Calculated properties

compound  case  theory  remark  result
amorphous In-Ga-Zn-O (In:Ga:Zn = 4:2:3)  O atom (bonded to 3 In and 1 Zn; 2.85 Å from the defect) at interstitial H (charge +1; as a hydroxyl; nearest metals Zn at 2.3 Å, Zn at 2.4 Å, In at 2.7 Å, In at 2.8 Å and Ga at 2.9 Å)  HSE06 on r2SCAN geometries  such values missed their lab check; a learned potential made the glass; the structure isn't a minimum in HSE06; includes a lasting rearrangement of the glass  ¹⁷O QCC (C_Q) -3.50 MHz
In-Zn-O in the amorphous phase (In:Zn at. ratio 1:3)  O atom (bonded to 4 Zn; 3.44 Å from the defect) at interstitial H (charge +1; as a hydroxyl; nearest metals Zn at 2.2 Å, Zn at 2.3 Å, In at 2.7 Å, In at 2.8 Å and Zn at 2.9 Å)  LAK on r2SCAN geometries  such values missed their lab check; a learned potential made the glass  ¹⁷O QCC (C_Q) 1.96 MHz
Ga2O3 with an amorphous structure  O atom (bonded to 3 Ga; 3.20 Å from the defect) at an O vacancy holding one H (charge +1; as H on metal; the missing O was bonded to 3 Ga; nearest metals Ga at 1.7 Å, Ga at 2.5 Å, Ga at 2.6 Å, Ga at 3.6 Å and Ga at 3.6 Å)  LAK on r2SCAN geometries  such values missed their lab check; a learned potential made the glass; includes a lasting rearrangement of the glass  ¹⁷O QCC (C_Q) 5.62 MHz
amorphous In-Ga-Zn oxide (In:Ga:Zn = 1:1:2)  O atom (bonded to 1 In, 1 Ga and 2 Zn; to 1 In, 1 Ga and 1 Zn without the defect; 3.56 Å from the defect) at interstitial H (charge -1; as a hydroxyl; nearest metals Zn at 2.4 Å, Zn at 2.5 Å, Zn at 2.6 Å, In at 2.8 Å and Zn at 3.1 Å)  LAK on r2SCAN geometries  such values missed their lab check; a learned potential made the glass; it may ionize in a larger cell; metals trap two of the electrons, and in HSE06 such forms are almost never as stable as charge +1  ¹⁷O QCC (C_Q) 1.53 MHz
amorphous In-Ga-Zn-O (In:Ga:Zn = 4:1:1)  O atom (bonded to 4 In; 3.02 Å from the defect) at an O vacancy holding two H (charge +2; as one H on metal and a hydroxyl; the missing O was bonded to 4 In; nearest metals In at 2.1 Å, In at 2.2 Å, In at 2.3 Å, In at 2.7 Å and In at 3.6 Å)  HSE06 on r2SCAN geometries  such values missed their lab check; a learned potential made the glass; includes a lasting rearrangement of the glass  ¹⁷O QCC (C_Q) 1.04 MHz
non-crystalline InGaZnO4 formed by cooling at 3 kelvin per picosecond  O atom (bonded to 1 In and 2 Zn; 3.77 Å from the defect) at an O vacancy (charge 0; the missing O was bonded to 1 In and 2 Ga; nearest metals Ga at 1.5 Å, Ga at 1.7 Å, In at 2.4 Å, In at 3.2 Å and Ga at 3.6 Å)  LAK on r2SCAN geometries  such values missed their lab check; a learned potential made the glass  ¹⁷O QCC (C_Q) 1.32 MHz
In2O3 with an amorphous structure  O atom (bonded to 4 In; 3.98 Å from the defect) at interstitial H (charge +1; as a hydroxyl; nearest metals In at 2.7 Å, In at 2.8 Å, In at 3.1 Å, In at 3.2 Å and In at 3.2 Å)  HSE06 on r2SCAN geometries  such values missed their lab check; a learned potential made the glass; includes a lasting rearrangement of the glass  ¹⁷O QCC (C_Q) -2.26 MHz
In-Ga-O in the amorphous phase (In:Ga at. ratio 3:1)  O atom (bonded to 2 In and 1 Ga at 1.88 to 2.12 Å), non-defective cell, melt-quench realization 3  LAK on r2SCAN geometries  such values missed their lab check; a learned potential made the glass  ¹⁷O QCC (C_Q) -3.73 MHz
amorphous In-Ga-Zn-O (In:Ga:Zn = 1:3:2)  O atom (bonded to 2 Ga and 1 Zn; 3.99 Å from the defect) at interstitial H (charge -1; as H on metal; nearest metals Zn at 1.8 Å, In at 1.9 Å, Ga at 2.7 Å, In at 3.2 Å and Ga at 3.2 Å)  HSE06 on r2SCAN geometries  such values missed their lab check; a learned potential made the glass; usually not the lowest form at this charge  ¹⁷O QCC (C_Q) 6.58 MHz
In-Ga-O in the amorphous phase (In:Ga at. ratio 2:1)  O atom (bonded to 2 In and 2 Ga; 3.28 Å from the defect) at interstitial H (charge +1; as a hydroxyl; nearest metals Ga at 2.3 Å, Ga at 2.5 Å, In at 2.7 Å, In at 3.1 Å and In at 3.3 Å)  LAK on r2SCAN geometries  such values missed their lab check; a learned potential made the glass; includes a lasting rearrangement of the glass  ¹⁷O QCC (C_Q) 2.69 MHz
amorphous In-Ga-Zn-O (In:Ga:Zn = 5:1:3)  O atom (bonded to 3 In and 2 Zn at 2.01 to 2.61 Å), non-defective cell, melt-quench realization 2  HSE06 on r2SCAN geometries  such values missed their lab check; a learned potential made the glass  ¹⁷O QCC (C_Q) 3.67 MHz
In-Ga-O in the amorphous phase (In:Ga at. ratio 1:2)  O atom (bonded to 2 In and 2 Ga; to 2 In and 1 Ga without the defect; 2.96 Å from the defect) at interstitial H (charge -1; as a hydroxyl; nearest metals Ga at 2.3 Å, Ga at 2.5 Å, In at 2.7 Å, Ga at 2.9 Å and In at 3.1 Å)  LAK on r2SCAN geometries  such values missed their lab check; a learned potential made the glass; metals trap two of the electrons, and in HSE06 such forms are almost never as stable as charge +1  ¹⁷O QCC (C_Q) 3.16 MHz
amorphous In-Ga-Zn oxide (In:Ga:Zn = 2:1:1)  O atom (bonded to 3 In; to 4 In without the defect; 3.59 Å from the defect) at an O vacancy (charge +2; the missing O was bonded to 1 In and 2 Ga; nearest metals Ga at 2.3 Å, In at 2.5 Å, Ga at 2.6 Å, In at 3.1 Å and In at 3.6 Å)  LAK on r2SCAN geometries  such values missed their lab check; a learned potential made the glass  ¹⁷O QCC (C_Q) 4.61 MHz
amorphous In-Ga-Zn oxide (In:Ga:Zn = 1:1:4)  O atom (bonded to 1 Ga and 2 Zn; to 1 Ga and 3 Zn without the defect; 3.00 Å from the defect) at an O vacancy holding one H (charge +1; as H on metal; the missing O was bonded to 1 Ga and 2 Zn; nearest metals Zn at 1.9 Å, Ga at 1.9 Å, Zn at 2.3 Å, Zn at 3.5 Å and In at 3.6 Å)  r²SCAN  such values missed their lab check; a learned potential made the glass  ¹⁷O QCC (C_Q) 2.44 MHz; asymmetry η_Q of the quadrupole coupling tensor 0.49
amorphous In-Ga-Zn oxide (In:Ga:Zn = 10:1:1)  O atom (bonded to 3 In and 1 Zn; 3.51 Å from the defect) at an O vacancy holding one H (charge -1; as H on metal; the missing O was bonded to 4 In; nearest metals In at 1.7 Å, In at 1.9 Å, In at 2.2 Å, In at 3.1 Å and In at 3.7 Å)  LAK on r2SCAN geometries  such values missed their lab check; a learned potential made the glass; it may ionize in a larger cell; metals trap two of the electrons, and in HSE06 such forms are almost never as stable as charge +1  ¹⁷O QCC (C_Q) 3.08 MHz
In-Zn-O in the amorphous phase (In:Zn at. ratio 2:1)  O atom (bonded to 3 In; 3.95 Å from the defect) at interstitial H (charge -1; as H on metal; nearest metals Zn at 1.6 Å, Zn at 1.7 Å, In at 3.0 Å, Zn at 3.3 Å and In at 3.4 Å)  HSE06 on r2SCAN geometries  such values missed their lab check; a learned potential made the glass; usually not the lowest form at this charge  ¹⁷O QCC (C_Q) 4.02 MHz
amorphous In-Ga-Zn-O (In:Ga:Zn = 1:2:1)  O atom (bonded to 2 Ga and 1 Zn; 3.81 Å from the defect) at an O vacancy holding two H (charge 0; as two H on metals; the missing O was bonded to 3 In; nearest metals In at 2.1 Å, In at 2.1 Å, In at 2.1 Å, Ga at 3.2 Å and Zn at 3.7 Å)  LAK on r2SCAN geometries  such values missed their lab check; a learned potential made the glass  ¹⁷O QCC (C_Q) 5.13 MHz
amorphous In-Ga-Zn-O (In:Ga:Zn = 3:1:1)  O atom (neighbours Ga at 1.88 Å (which has 4 O), Zn at 2.04 Å (3 O), In at 2.12 Å (5 O), Zn at 2.15 Å (5 O); 2.56 Å from the defect) at an O vacancy (charge 0; the missing O was bonded to 2 In and 2 Zn; nearest metals In at 1.8 Å, Zn at 2.0 Å, Zn at 2.1 Å, In at 2.4 Å and Zn at 3.2 Å)  LAK on r2SCAN geometries  such values missed their lab check; a learned potential made the glass  ¹⁷O QCC (C_Q) 2.52 MHz; asymmetry η_Q of the quadrupole coupling tensor 0.69
amorphous In-Ga-Zn-O (In:Ga:Zn = 5:1:6)  O atom (bonded to 2 In, 1 Ga and 1 Zn at 2.02 to 2.22 Å), non-defective cell, melt-quench realization 1  HSE06 on r2SCAN geometries  such values missed their lab check; a learned potential made the glass  ¹⁷O QCC (C_Q) -2.26 MHz
amorphous In-Ga-Zn-O (In:Ga:Zn = 2:1:2)  O atom (neighbours Ga at 1.81 Å (which has 4 O), In at 2.11 Å (5 O), In at 2.16 Å (5 O); 2.63 Å from the defect) at interstitial H (charge -1; as H on metal; nearest metals In at 1.8 Å, In at 2.0 Å, In at 3.0 Å, Ga at 3.0 Å and Zn at 3.2 Å)  r²SCAN  such values missed their lab check; a learned potential made the glass; usually not the lowest form at this charge  ¹⁷O QCC (C_Q) 4.16 MHz; asymmetry η_Q of the quadrupole coupling tensor 0.49
amorphous In-Ga-Zn-O (In:Ga:Zn = 3:1:2)  O atom (bonded to 1 Ga and 3 Zn; 2.96 Å from the defect) at interstitial H (charge -1; as H on metal; nearest metals Ga at 1.6 Å, In at 2.2 Å, Zn at 3.2 Å, Zn at 3.3 Å and Zn at 3.3 Å)  HSE06 on r2SCAN geometries  such values missed their lab check; a learned potential made the glass; usually not the lowest form at this charge; the sign means little, as η is near 1  ¹⁷O QCC (C_Q) -3.90 MHz
amorphous In-Ga-Zn-O (In:Ga:Zn = 3:2:1)  O atom (bonded to 2 In and 2 Ga; to 2 In and 1 Ga without the defect; 3.14 Å from the defect) at an O vacancy holding one H (charge -1; as H on metal; the missing O was bonded to 2 In, 1 Ga and 1 Zn; nearest metals Ga at 2.1 Å, In at 2.1 Å, Zn at 2.4 Å, In at 2.5 Å and In at 3.6 Å)  r²SCAN  such values missed their lab check; a learned potential made the glass; metals trap two of the electrons, and in HSE06 such forms are almost never as stable as charge +1; includes a lasting rearrangement of the glass  ¹⁷O QCC (C_Q) 3.38 MHz; asymmetry η_Q of the quadrupole coupling tensor 0.70
In-Zn-O in the amorphous phase (In:Zn at. ratio 1:1)  O atom (bonded to 3 In and 1 Zn; 2.66 Å from the defect) at interstitial H (charge -1; as H on metal; nearest metals In at 2.0 Å, In at 2.0 Å, Zn at 2.8 Å, In at 2.9 Å and In at 3.8 Å)  r²SCAN  such values missed their lab check; a learned potential made the glass; usually not the lowest form at this charge  ¹⁷O QCC (C_Q) -2.04 MHz; asymmetry η_Q of the quadrupole coupling tensor 0.85
amorphous In-Ga oxide (In:Ga = 1:1)  O atom (bonded to 1 In and 2 Ga; 3.22 Å from the defect) at an O vacancy holding two H (charge +2; as one H on metal and a hydroxyl; the missing O was bonded to 1 In and 2 Ga; nearest metals In at 2.0 Å, Ga at 2.2 Å, Ga at 2.2 Å, Ga at 3.2 Å and In at 3.3 Å)  HSE06 on r2SCAN geometries  such values missed their lab check; a learned potential made the glass; the structure isn't a minimum in HSE06  ¹⁷O QCC (C_Q) 5.61 MHz